DFT results

## Cd4ZnSe5 (R3m), Zn vacancy
r2SCAN+rVV10 with HSE06 band edges results
zero-phonon line for electron capture in charge state -1: 0.73 eV
reorganisation energy λ for electron capture by a centre of charge -1: 0.44 eV
mean phonon energy E_ph for capture of an electron by the -1 charge state: 16 meV
lower bound on the Huang–Rhys factor S for electron capture in charge state -1: 27.6
classical CC-diagram barrier to nonradiative electron trapping by a defect of charge -1: 0.05 eV

## AgPtO2 (P2/m), O vacancy, site 2m at 0.27 0 0.37
r2SCAN with HSE06 band edges results
ZPL for capture of a valence-band hole (initial charge state -1): 1.02 eV
reorganisation energy λ for hole capture by a centre of charge -1: 0.25 eV
avg. phonon energy (h⁺ capture at q = -1): 34 meV
lower limit on the Huang–Rhys factor for hole capture by a center of charge -1: 7.3
classical hole capture barrier (q = -1): 0.60 eV
luminescence band maximum for radiative capture of a hole by the defect with charge -1: 0.77 eV